crystal  space group  theory  average distance from Sn to its 8 nearest neighbors [Å]
Mg6SiSnGe  Imm2  DFT-PBE  2.897